First-principles data

AlV6Sb in Pm-3, No. 200 by r²SCAN => average QTAIM charge of V 0.23 e, average QTAIM charge of Al 0.05 e, average QTAIM charge of Sb -1.42 e
AgCu3Y2Ge4 in P-4m2, No. 115 by r²SCAN => average QTAIM charge of Y 1.74 e, average QTAIM charge of Cu -0.32 e, average QTAIM charge of Ag -0.41 e, average QTAIM charge of Ge -0.53 e
GaNH3F3 in Aem2, No. 39 by r²SCAN+rVV10 => average QTAIM charge of Ga 2.15 e, average QTAIM charge of N -1.23 e, average QTAIM charge of H 0.47 e, average QTAIM charge of F -0.78 e
BiSn3V12 in Pmmm, No. 47 by r²SCAN => average QTAIM charge of V 0.40 e, average QTAIM charge of Sn -1.19 e, average QTAIM charge of Bi -1.24 e